{"compound": "amorphous Si3N4 with 4.3 NH2 and 4.3 NH per nm²", "system": "reaction CH3O3S* + H2 → MeSO3H + H* at a full inhibitor layer of methanesulfonic acid (bound by MeSO3H + NH2* → CH3SO3* + NH3; 3.4 per nm²), 1.16 nm² cell, gas at 10 Pa", "method": "transition-state theory on optB88-vdW//r2SCAN+rVV10", "remark": "r2SCAN+rVV10 missed its lab check on layers' densities and losses; its edge-sharing tetrahedra may be unusually reactive; one patch of a glass that a learned potential made; the loss may only thin the layer; the slab has a lower form", "log10(net TOF / s⁻¹) at 150 °C, without competing reactions": -24.2, "log10(net TOF / s⁻¹) at 250 °C, without competing reactions": -19.2, "log10(net TOF / s⁻¹) at 350 °C, without competing reactions": -15.8, "log10(net TOF / s⁻¹) at 450 °C, without competing reactions": -13.3}